Computed values

At the r2SCAN+rVV10//rev-vdW-DF2 level, the reaction NiCp(NO)(g) + 5 NH3(g) → Ni(s) + 5 HCN(g) + 15/2 H2(g) + NO(g) (remark: this method missed its lab check, putting depositions too far uphill) shows an electronic reaction energy of 12.00 eV, a reaction free energy with each gas at 1 bar (200 °C) of 5.34 eV, a reaction free energy with each gas at 1 bar (300 °C) of 4.33 eV and a reaction free energy with each gas at 1 bar (400 °C) of 3.29 eV.

According to optB88-vdW//rev-vdW-DF2, the reaction Co(iPr-dad)2(g) + 3/2 Al(CH3)2Cl(g) → CoAl(s) + 1/2 AlCl3(g) + 13/6 CH3CHCH2(g) + 5/2 C2H4(g) + 4 HCN(g) + 7/2 CH4(g) (iPr-dad: 1,4-diisopropyl-1,4-diazabutadiene) (remark: this method missed its lab check, putting depositions too far uphill) has an electronic reaction energy of 5.86 eV, a reaction free energy with each gas at 1 bar (200 °C) of -2.36 eV, a reaction free energy with each gas at 1 bar (300 °C) of -3.90 eV and a reaction free energy with each gas at 1 bar (400 °C) of -5.42 eV.

At the rev-vdW-DF2 level, the reaction 2 Al(C2H5)3(g) + 1/3 Ru3(CO)12(g) → RuAl2(s) + 6 C2H4(g) + 4 CO(g) + 3 H2(g) (remark: this method missed its lab check, putting depositions too far uphill) shows an electronic reaction energy of 6.46 eV, a reaction free energy with each gas at 1 bar (200 °C) of -1.35 eV, a reaction free energy with each gas at 1 bar (300 °C) of -2.75 eV and a reaction free energy with each gas at 1 bar (400 °C) of -4.14 eV.

According to RPBE//rev-vdW-DF2, the reaction 5 TiCpCl3(g) + 24 SiH2Cl2(g) → Ti5Si3(s) + 5 CpH(g) + 21 SiHCl3(g) + 11 H2(g) (remark: this method missed its lab check, putting depositions too far uphill) has an electronic reaction energy of 5.21 eV, a reaction free energy with each gas at 1 bar (200 °C) of 1.50 eV, a reaction free energy with each gas at 1 bar (300 °C) of 0.81 eV and a reaction free energy with each gas at 1 bar (400 °C) of 0.11 eV.

According to rev-vdW-DF2, the reaction 5 Mo((CH3)3CN)2(N(CH3)2)2(g) + Si3H8(g) → Mo5Si3(s) + 10 CH3C(CH2)CH3(g) + 20 HCN(g) + 29 H2(g) (remark: this method missed its lab check, putting depositions too far uphill) has an electronic reaction energy of 40.74 eV, a reaction free energy with each gas at 1 bar (200 °C) of -2.31 eV, a reaction free energy with each gas at 1 bar (300 °C) of -9.71 eV and a reaction free energy with each gas at 1 bar (400 °C) of -17.17 eV.

According to RPBE//rev-vdW-DF2, the reaction 5/3 AlH3(N(CH3)3)(g) + WCl5(g) → W(s) + 5/3 AlCl3(g) + 5/3 N(CH3)3(g) + 5/2 H2(g) (remark: this method missed its lab check, putting depositions too far uphill) has an electronic reaction energy of -4.63 eV, a reaction free energy with each gas at 1 bar (200 °C) of -6.60 eV, a reaction free energy with each gas at 1 bar (300 °C) of -6.97 eV and a reaction free energy with each gas at 1 bar (400 °C) of -7.36 eV.

According to rev-vdW-DF2, the reaction TiF4(g) + 3/2 Si2H6(g) → TiSi2(s) + SiF4(g) + 9/2 H2(g) (remark: this method missed its lab check, putting depositions too far uphill) has an electronic reaction energy of -1.70 eV, a reaction free energy with each gas at 1 bar (200 °C) of -3.03 eV, a reaction free energy with each gas at 1 bar (300 °C) of -3.28 eV and a reaction free energy with each gas at 1 bar (400 °C) of -3.53 eV.

According to RPBE//rev-vdW-DF2, the reaction TiCl4(g) + 11/6 (CH3)2NNH2(g) → TiN(s) + 11/6 CH3NCH2(g) + 1/6 N2(g) + 4 HCl(g) + 1/2 NH3(g) (remark: this method missed its lab check, putting depositions too far uphill) has an electronic reaction energy of 1.62 eV, a reaction free energy with each gas at 1 bar (200 °C) of -1.39 eV, a reaction free energy with each gas at 1 bar (300 °C) of -1.90 eV and a reaction free energy with each gas at 1 bar (400 °C) of -2.41 eV.

According to optB88-vdW//rev-vdW-DF2, the reaction 1/2 [Cu(iPr-amd)]2(g) → Cu(s) + 1/2 HiPr-amd(g) + 1/2 CH3CH(CH3)NC(CH3)NC(CH3)CH3(g) (HiPr-amd: N,N'-diisopropylacetamidine, iPr-amd: N,N'-diisopropylacetamidinate) (remark: this method missed its lab check, putting depositions too far uphill) has an electronic reaction energy of -0.02 eV, a reaction free energy with each gas at 1 bar (200 °C) of -0.59 eV, a reaction free energy with each gas at 1 bar (300 °C) of -0.70 eV and a reaction free energy with each gas at 1 bar (400 °C) of -0.81 eV.

At the rev-vdW-DF2 level, the reaction ScCp2Cl(g) + 1/2 Si2H6(g) → ScSi(s) + 2 CpH(g) + HCl(g) (remark: this method missed its lab check, putting depositions too far uphill) shows an electronic reaction energy of 2.36 eV, a reaction free energy with each gas at 1 bar (200 °C) of 1.45 eV, a reaction free energy with each gas at 1 bar (300 °C) of 1.25 eV and a reaction free energy with each gas at 1 bar (400 °C) of 1.06 eV.

According to r2SCAN+rVV10//rev-vdW-DF2, the reaction Co(tmeda)Cl2(g) → Co(s) + 5/2 C(s) + N2(g) + 7/2 CH4(g) + 2 HCl(g) (tmeda: tetramethylethylenediamine) (remark: this method missed its lab check, putting depositions too far uphill) has an electronic reaction energy of -0.12 eV, a reaction free energy with each gas at 1 bar (200 °C) of -4.40 eV, a reaction free energy with each gas at 1 bar (300 °C) of -5.16 eV and a reaction free energy with each gas at 1 bar (400 °C) of -5.92 eV.

At the RPBE//rev-vdW-DF2 level, the reaction RuCp2(g) + 17/7 Al(CH3)3(g) → RuAl(s) + 10/7 Al(CH3)2Cp(g) + CpH(g) + 1/2 H2(g) + 16/7 CH4(g) (remark: this method missed its lab check, putting depositions too far uphill) shows an electronic reaction energy of -1.69 eV, a reaction free energy with each gas at 1 bar (200 °C) of -2.47 eV, a reaction free energy with each gas at 1 bar (300 °C) of -2.63 eV and a reaction free energy with each gas at 1 bar (400 °C) of -2.78 eV.